DFT results

indium triiodide (Fddd, orthorhombic) was studied in DFT-r2SCAN, where its density equals 4.95 g/cm³, its energy above competing phases equals -102 meV/atom and its cohesive energy equals 2.17 eV/atom. In the lab, InI3 (P21/c) shows a density of 4.68 g/cm³ and a cohesive energy of 2.06 eV per atom (heats of formation). Within r2SCAN+rVV10, MgHfSe2 (P63/mmc) is found to have a density of 7.64 g/cm³, an energy above competing phases of 116 meV/atom and a cohesive energy of 4.78 eV/atom.